Calculated properties

Q: What does DFT (r2SCAN) give for Y2InP (11-20) (space group R-3m, #166) (t_film = 5.8 Å)?
A: The DOS within ~0.2 eV of EF is 0.776 states/eV per atom.

Q: What does hybrid DFT (HSE06) give for the (010) surface of CaMg5Ga2 (space group Immm) (12.6 Å film) (remark: doubtful)?
A: The DOS within ~0.2 eV of EF is 0.344 states/eV per atom.

Q: What does DFT (PBEsol) give for VW (110) (space group Fd-3m, #227) (t_film = 8.7 Å)?
A: The DOS within ~0.2 eV of EF is 1.000 states/eV per atom.

Task: estimate the r²SCAN+SOC result for the (110) surface of Rh8Cu (space group I4/mmm) (16.9 Å film).
Answer: DOS within ~0.2 eV of EF 1.626 states/eV per atom